| crystal | case | functional | remark | barrier to migrate 10 Å from its lowest site [eV] |
|---|---|---|---|---|
| extra Ag atom in amorphous sp²-bonded BN | charge +1, mean over cells | HSE06 on r2SCAN geometries | not checked against measurements; the glass is a bond-switching model | 1.58 |
| interstitial W in organosilicate glass (SiCOH) with a CH3/Si ratio of 2/3 | charge +1, mean over cells | PBEsol on r2SCAN geometries | not checked against measurements; the glass is a bond-switching model; a saddle is unconfirmed; a lower path may be missing | 3.11 |
| an extra Sn atom in amorphous Zr2Al2O7 | charge +2, mean over cells | HSE06 on r2SCAN geometries | not checked against measurements; a learned potential made the glass; a lower path may be missing | 4.17 |
| Rh_i in amorphous TiO2 | charge +3, mean over cells | r2SCAN+rVV10 on r2SCAN geometries | not checked against measurements; a learned potential made the glass | 3.27 |